DFT results

When GaCl3 adsorbed on a full inhibitor layer of (dimethylamino)trimethylsilane (bound by SiMe3(NMe2) + H* → SiC3H9* + C2H7N; 2.5 per nm²), less one molecule per cell, on amorphous HfO2 with 6.7×10¹⁴ OH/cm² (1.19 nm² cell, gas at 10 Pa) is calculated with transition-state theory on ωB97M-V//r2SCAN+rVV10 (remark: not checked against measurements; one patch of a glass that a learned potential made; with estimated vibrations), the log10 of the equilibrium fractional coverage of the molecular (non-dissociated) precursor state at 250 °C, ignoring its reactions is 0.0.